Computed values

Hg3BeS2Se2 in Cmm2; revM11; theoretical minimum vertical band gap 5.611 eV
LiAgWO4 in I-4; MACE-MPA-0 (machine-learned potential); bulk modulus 34 GPa